Calculated properties

At the r2SCAN+rVV10 level, HfO2 in the tetragonal P42/nmc phase with 6.25% silicon and 6.25% titanium substitution on the cation sublattice (no applied stress, one SQS realization with cell contents Hf28Si2Ti2O64) (remark: the tetragonal cell is distorted, and is tetragonal only on average) shows an effective coordination number around Si of 4.0, a mean interatomic distance from Si to its bonded neighbors of 1.659 Å, an effective coordination number around Hf of 6.3, a mean interatomic distance from Hf to its bonded neighbors of 2.115 Å, an effective coordination number around Ti of 5.8 and a mean interatomic distance from Ti to its bonded neighbors of 1.991 Å.